Simulation summary

crystal & space group & theory & result \\
\hline
Rb$_{2}$NaBiCl$_{6}$ & Fm-3m & r2SCAN+rVV10 & E$_{f}$ -1.87 eV atom⁻¹ \\
BiAsPoS$_{2}$ & P2$_{1}$/c & r2SCAN+rVV10 & theoretical density 6.62 g/cm³; E$_{hull}$ (compound itself excluded from the hull) 79 meV per atom; cohesive energy per atom 3.03 eV atom⁻¹ \\
BeSbF5 & P-1 & r2SCAN+rVV10 & theoretical density 4.06 g/cm³; E$_{hull}$ (compound itself excluded from the hull) 36 meV per atom; cohesive energy per atom 4.50 eV atom⁻¹ \\
MnNi2P2 & P-4m2 & r2SCAN+rVV10 & E$_{f}$ -0.39 eV atom⁻¹ \\
ScZr$_{3}$ & Pm-3m & DFT-PBE & V/N 23.2 Å³/atom \\
EuGd2O4Br & P4/mmm & DFT-PBE & E$_{f}$ -2.98 eV atom⁻¹ \\
K$_{2}$SnTe$_{5}$ & I4/mcm & r2SCAN+rVV10 & E$_{f}$ -0.65 eV atom⁻¹ \\
Ni$_{4}$Cu$_{3}$Al$_{9}$ & Pm-3m & DFT (r2SCAN) & magnetic moment per atom 0.00 μB per atom \\